DFT results

| Crystal | Case | Theory | Remark | Result |
|---|---|---|---|---|
| clean TiN(100) | Mo(C6H6)2 adsorbed on a full inhibitor layer of acetic acid (bound by AcOH → C2H3O2* + ½ H2; 5.6 per nm²), 1.78 nm² supercell | transition-state theory on rev-vdW-DF2//r²SCAN+rVV10 | not checked against measurements; a structure isn't fully relaxed; with estimated vibrations | base-10 logarithm of the rate constant for desorption of the intact molecule in s⁻¹ at 150 °C 12.6 |
| β-Si3N4(0001) surface with OH and NH densities of 6.0 and 6.0 nm⁻², respectively | MoO2Cl2 adsorbed on a full inhibitor layer of bis(dimethylamino)dimethylsilane (bound by SiMe2(NMe2)2 + H* → SiC4H12N* + C2H7N; 2.0 per nm²), 1.50 nm² supercell | transition-state theory on optB88-vdW//r²SCAN+rVV10 | not checked against measurements; the slab has a lower form; with estimated vibrations | base-10 logarithm of the rate constant for desorption of the intact molecule in s⁻¹ at 250 °C 12.2 |